β-YF₃, Sn at the Y position
functional: DD-RSH-CAM
distance from the Sn atom to its nearest neighbour, F (charge -3): 2.19 Å
displacement of the Sn atom from the lattice site (charge -3): 0.52 Å